[r2SCAN] Nb2Rh5Pt5 (C2/m, #12), (100) face, thickness t = 5.2 Å: surface energy γ = 2.33 J/m2